Computed values

We ran GGA-PBE on Ta3Nb2ReRu4 (R-3m) and found that its mean atomic volume is 16.1 Å^3/atom.

We ran GGA-PBE on U4Pt2C3 (#123) and found that its largest atom-resolved magnetic moment is 1.92 μB, its saturation magnetisation μ_0M_s is 0.45 T, its unsigned degree of spin polarisation at E_F is 65 % and its energy by which FM order is favored over the best competing order is 2 meV per magnetic atom.

We ran r²SCAN on Cu2ZnO4 (#227) (no spin) and found that its density is 6.00 g/cm³, its energy of cohesion is 3.73 eV atom⁻¹ and its DOS(E_F) is 1.231 per eV per atom.

We ran GGA-PBE on Ba2NdBiO6 (#225) and found that its density is 6.94 g/cm³.